HSE06 on r2SCAN geometries run on amorphous InGaZnO4 with a low mass density of 5.53 g cm⁻³, Zn atom (bonded to 4 O; 3.79 Å from the defect) at an O vacancy (charge 0; the missing O was bonded to 2 In and 1 Ga; nearest metals Ga at 1.2 Å, In at 1.8 Å, In at 2.6 Å, Ga at 3.3 Å and Zn at 3.6 Å) (remark: such values missed their lab check; a learned potential made the glass) finished: zinc-67 quadrupolar coupling C_Q = 24.4 MHz